Crystal; Symmetry; Case; Functional; Density of states within about 0.4 eV of the Fermi level [states/eV per atom]
Li2IrGa; F-43m; mercury dopant on a gallium site (Hg(Ga)), 1 in 8; DFT (r2SCAN); 0.273